DFT results

Task: estimate the r²SCAN ΔSCF on HSE06 geometries result for a Si atom (bonded to 1 H at 1.55 Å, 1 O at 1.73 Å and 3 Si at 2.40 to 2.52 Å; bonded to the added H; 2.0 Å into the Si from the interface) at interstitial H (charge -1; 2.5 Å into the Si from the interface) in a stack of SiO2 on Si(001) (model 2) (remark: atoms' shifts narrowly missed their lab check; one small model of the interface; the frozen core made Si's shifts 12% too large in test molecules).
Answer: core-level Si 2p binding-energy shift (relative to the mean line inside the Si without the defect) 0.36 eV